1. GeO2 in C2, electrons as charge carriers: r2SCAN + SOC thermopower at 300 K for a doping level of 1e+18 cm⁻³ -400 μV/K, thermopower at 300 K for a doping level of 1e+19 cm⁻³ -210 μV/K, thermopower at 300 K for a doping level of 1e+20 cm⁻³ -67 μV/K
2. 3R-MoSeS in R3m, electrons as charge carriers: r2SCAN + SOC (remark: The undoped crystal's own electrons and holes change the coefficient by 10 μV/K or more up to 10¹⁸ per cm³ at 900 K, and the second set's often at heavier doping and lower temperature too. Those values hang on the gap, and on giving electrons and holes the same relaxation time. r2SCAN usually makes a gap too narrow. HSE06 gives these bands a gap of 1.33 eV) thermopower at 300 K for a doping level of 1e+18 cm⁻³ -616 μV/K, thermopower at 300 K for a doping level of 1e+19 cm⁻³ -420 μV/K, thermopower at 300 K for a doping level of 1e+20 cm⁻³ -239 μV/K, thermopower at 300 K for a doping level of 1e+21 cm⁻³ -95 μV/K
3. CaF2-type UN2, electrons as charge carriers: r2SCAN + SOC (remark: The undoped crystal's own electrons and holes change the coefficient by 10 μV/K or more up to 10¹⁹ per cm³ at 600 K and up to 10²⁰ at 900 K, and the second set's often at heavier doping and lower temperature too. Those values, of which some even have their sign reversed, hang on the gap, and on giving electrons and holes the same relaxation time. r2SCAN usually makes a gap too narrow. HSE06 gives these bands a gap of 1.35 eV) thermopower at 300 K for a doping level of 1e+18 cm⁻³ -692 μV/K, thermopower at 300 K for a doping level of 1e+19 cm⁻³ -494 μV/K, thermopower at 300 K for a doping level of 1e+20 cm⁻³ -298 μV/K, thermopower at 300 K for a doping level of 1e+21 cm⁻³ -130 μV/K
4. BiScTe3 in R3m, hole transport: r2SCAN + SOC (remark: The undoped crystal's own electrons and holes change the coefficient by 10 μV/K or more up to 10¹⁹ per cm³ at 300 K, up to 10¹⁹ at 600 K and up to 10²⁰ at 900 K, and the second set's often at heavier doping and lower temperature too. Those values hang on the gap, and on giving electrons and holes the same relaxation time. r2SCAN usually makes a gap too narrow. HSE06 gives these bands a gap of 0.03 eV) thermopower at 300 K for a doping level of 1e+18 cm⁻³ 30 μV/K, thermopower at 300 K for a doping level of 1e+19 cm⁻³ 96 μV/K, thermopower at 300 K for a doping level of 1e+20 cm⁻³ 77 μV/K, thermopower at 300 K for a doping level of 1e+21 cm⁻³ 25 μV/K
5. BiInAl2S6 in C2/c, hole transport: HSE06 + SOC thermopower at 300 K for a doping level of 1e+18 cm⁻³ 510 μV/K, thermopower at 300 K for a doping level of 1e+19 cm⁻³ 314 μV/K, thermopower at 300 K for a doping level of 1e+20 cm⁻³ 137 μV/K, thermopower at 300 K for a doping level of 1e+21 cm⁻³ 31 μV/K
6. Sr8PtSi2O14 in C2, electrons: HSE06 + SOC thermopower at 300 K for a doping level of 1e+18 cm⁻³ -685 μV/K, thermopower at 300 K for a doping level of 1e+19 cm⁻³ -487 μV/K, thermopower at 300 K for a doping level of 1e+20 cm⁻³ -289 μV/K, thermopower at 300 K for a doping level of 1e+21 cm⁻³ -92 μV/K
7. CaBiGaB2O7 in Cmm2, hole transport: r2SCAN + SOC thermopower at 300 K for a doping level of 1e+18 cm⁻³ 656 μV/K, thermopower at 300 K for a doping level of 1e+19 cm⁻³ 458 μV/K, thermopower at 300 K for a doping level of 1e+20 cm⁻³ 264 μV/K, thermopower at 300 K for a doping level of 1e+21 cm⁻³ 96 μV/K
8. Ca4P6N12S in I-43m, hole transport: r2SCAN + SOC thermopower at 300 K for a doping level of 1e+18 cm⁻³ 710 μV/K, thermopower at 300 K for a doping level of 1e+19 cm⁻³ 512 μV/K, thermopower at 300 K for a doping level of 1e+20 cm⁻³ 317 μV/K, thermopower at 300 K for a doping level of 1e+21 cm⁻³ 143 μV/K